formula	space group	case	method	P–Sb nearest-neighbour bond length for charge 0 [Å]	displacement of P from the lattice site in charge state 0 [Å]
Al4AsSb3	P-43m, no. 215	phosphorus at the aluminum position, an ordered alloy	DD-RSH-CAM	2.60	0.11